Computed values

compound; space group; functional; remark; highest Γ-point phonon frequency [cm^-1]
spinel Cu₂GeO₄; No. 141; PBEsol+U; without LO-TO splitting; 757